1. ZnGaAlS4 (space group I-4), at 0.5 GPa: r2SCAN meta-GGA volume strain εV -0.963 %